First-principles data

Q: What does r2SCAN+rVV10 give for orthorhombic SrLa4P5 (No. 71)?
A: The mean net atomic charge of Sr from Bader analysis is 1.43 e, the mean net atomic charge of La from Bader analysis is 1.71 e and the mean net atomic charge of P from Bader analysis is -1.65 e.

Task: estimate the r²SCAN result for tetragonal Ba2Rh4BiSb3 (No. 115).
Answer: mean net atomic charge of Ba from Bader analysis 1.27 e, mean net atomic charge of Rh from Bader analysis -0.68 e, mean net atomic charge of Bi from Bader analysis 0.15 e and mean net atomic charge of Sb from Bader analysis 0.01 e

Q: What does r²SCAN give for orthorhombic Ca3LaS4 (No. 65)?
A: The mean net atomic charge of Ca from Bader analysis is 1.48 e, the mean net atomic charge of La from Bader analysis is 1.71 e and the mean net atomic charge of S from Bader analysis is -1.54 e.

Task: estimate the r²SCAN result for tetragonal CoNi2Ga4 (No. 139).
Answer: mean net atomic charge of Co from Bader analysis -0.30 e, mean net atomic charge of Ni from Bader analysis -0.40 e and mean net atomic charge of Ga from Bader analysis 0.27 e

Q: What does r²SCAN give for hexagonal Tl3(CO3)F (No. 176)?
A: The mean net atomic charge of Tl from Bader analysis is 0.79 e, the mean net atomic charge of C from Bader analysis is 2.31 e, the mean net atomic charge of O from Bader analysis is -1.29 e and the mean net atomic charge of F from Bader analysis is -0.81 e.

Task: estimate the r²SCAN result for tetragonal InSn3 (No. 139).
Answer: mean net atomic charge of In from Bader analysis 0.14 e and mean net atomic charge of Sn from Bader analysis -0.05 e

Task: estimate the r²SCAN result for Ra2AgIO6 (Fm-3m).
Answer: mean net atomic charge of Ag from Bader analysis 0.77 e, mean net atomic charge of Ra from Bader analysis 1.66 e, mean net atomic charge of I from Bader analysis 3.50 e and mean net atomic charge of O from Bader analysis -1.27 e

Q: What does r2SCAN+U give for monoclinic CsFeInF6 (No. 5)?
A: The mean net atomic charge of Cs from Bader analysis is 0.95 e, the mean net atomic charge of Fe from Bader analysis is 1.60 e, the mean net atomic charge of In from Bader analysis is 2.18 e and the mean net atomic charge of F from Bader analysis is -0.79 e.

Task: estimate the r²SCAN result for Li2ZrF6 (C2/c).
Answer: mean net atomic charge of Li from Bader analysis 0.92 e, mean net atomic charge of Zr from Bader analysis 2.90 e and mean net atomic charge of F from Bader analysis -0.79 e

Task: estimate the r²SCAN result for TaMn4Ni15 (P4/mmm).
Answer: mean net atomic charge of Ta from Bader analysis 1.36 e, mean net atomic charge of Mn from Bader analysis 0.68 e and mean net atomic charge of Ni from Bader analysis -0.27 e

Task: estimate the r²SCAN result for hexagonal Pr(OH)3 (No. 176).
Answer: mean net atomic charge of Pr from Bader analysis 2.31 e, mean net atomic charge of O from Bader analysis -1.31 e and mean net atomic charge of H from Bader analysis 0.54 e

Q: What does r²SCAN give for tetragonal CaIrGe (No. 129)?
A: The mean net atomic charge of Ca from Bader analysis is 1.34 e, the mean net atomic charge of Ir from Bader analysis is -0.95 e and the mean net atomic charge of Ge from Bader analysis is -0.39 e.

Task: estimate the r2SCAN+U result for trigonal Tl3Mg2NiF9 (No. 164).
Answer: mean net atomic charge of Tl from Bader analysis 0.88 e, mean net atomic charge of Mg from Bader analysis 1.80 e, mean net atomic charge of Ni from Bader analysis 1.50 e and mean net atomic charge of F from Bader analysis -0.86 e

Q: What does r2SCAN+rVV10 give for tetragonal Cs2KAg2Br7 (No. 139)?
A: The mean net atomic charge of Cs from Bader analysis is 0.85 e, the mean net atomic charge of K from Bader analysis is 0.88 e, the mean net atomic charge of Ag from Bader analysis is 0.64 e and the mean net atomic charge of Br from Bader analysis is -0.55 e.

Task: estimate the r²SCAN result for rhombohedral La2MnIr3 (No. 166).
Answer: mean net atomic charge of La from Bader analysis 1.38 e, mean net atomic charge of Mn from Bader analysis 0.63 e and mean net atomic charge of Ir from Bader analysis -1.13 e

Task: estimate the r²SCAN result for tetragonal LiScF4 (No. 88).
Answer: mean net atomic charge of Li from Bader analysis 0.92 e, mean net atomic charge of Sc from Bader analysis 2.28 e and mean net atomic charge of F from Bader analysis -0.80 e

Q: What does r2SCAN+rVV10 give for orthorhombic La4IrS3 (No. 65)?
A: The mean net atomic charge of La from Bader analysis is 1.60 e, the mean net atomic charge of Ir from Bader analysis is -1.96 e and the mean net atomic charge of S from Bader analysis is -1.48 e.

Task: estimate the r2SCAN+U result for rhombohedral WSb3(PO4)6 (No. 146).
Answer: mean net atomic charge of W from Bader analysis 3.34 e, mean net atomic charge of Sb from Bader analysis 2.74 e, mean net atomic charge of P from Bader analysis 3.89 e and mean net atomic charge of O from Bader analysis -1.45 e

Task: estimate the r²SCAN result for orthorhombic TaRh2 (No. 62).
Answer: mean net atomic charge of Ta from Bader analysis 1.55 e and mean net atomic charge of Rh from Bader analysis -0.78 e

Q: What does r²SCAN give for orthorhombic Ba2Rh2Ir3B4 (No. 69)?
A: The mean net atomic charge of Ba from Bader analysis is 1.25 e, the mean net atomic charge of Rh from Bader analysis is -0.23 e, the mean net atomic charge of Ir from Bader analysis is -0.65 e and the mean net atomic charge of B from Bader analysis is -0.03 e.

Task: estimate the r²SCAN result for rhombohedral Ba2Pt5Au12 (No. 166).
Answer: mean net atomic charge of Ba from Bader analysis 1.41 e, mean net atomic charge of Pt from Bader analysis -0.19 e and mean net atomic charge of Au from Bader analysis -0.15 e

Q: What does r2SCAN+rVV10 give for cubic Rb2LiEuBr6 (No. 225)?
A: The mean net atomic charge of Rb from Bader analysis is 0.89 e, the mean net atomic charge of Li from Bader analysis is 0.91 e, the mean net atomic charge of Eu from Bader analysis is 1.85 e and the mean net atomic charge of Br from Bader analysis is -0.75 e.

Q: What does r2SCAN+rVV10 give for monoclinic RbPaBr5 (No. 15)?
A: The mean net atomic charge of Rb from Bader analysis is 0.87 e, the mean net atomic charge of Pa from Bader analysis is 2.31 e and the mean net atomic charge of Br from Bader analysis is -0.64 e.

Task: estimate the r²SCAN result for monoclinic BaSr4Ag (No. 11).
Answer: mean net atomic charge of Ba from Bader analysis 0.59 e, mean net atomic charge of Sr from Bader analysis 0.44 e and mean net atomic charge of Ag from Bader analysis -2.34 e